Crystal & Space group & Case & Functional & Surface energy γ [J/m²] \\
\hline
ordered Mg$_{0.5}$Zn$_{0.5}$O & Pmc2$_{1}$ & (010) face & DFT (r2SCAN) & 1.16 \\